First-principles data

hafnium germanate (HfGeO₄) [I4₁/a] by TASK -> calculated bandgap 5.79 eV
BaMgS2 [Cmcm] by PET-OMat-S (machine-learned potential) -> formation enthalpy -1.74 eV per atom
CsCl-type cobalt aluminide, [110], [001] shear strain component = +2.4% by LDA -> D(E) averaged from about 0.2 eV below to about 0.2 eV above EF 0.505 states/eV per atom, Fermi velocity averaged over the Fermi surface 3.083 10⁵ m/s, strain-induced change in total energy 3.207 meV per atom, shear stress 3.925 GPa
ScRhNiCu [F4̄3m] by PBEsol -> Fermi velocity averaged over the Fermi surface 3.003 10⁵ m/s, shear modulus (VRH average) 41.43 GPa, polycrystalline Young's modulus (Hill) 114.6 GPa, C11 181.9 GPa, C12 153.4 GPa, C44 81.60 GPa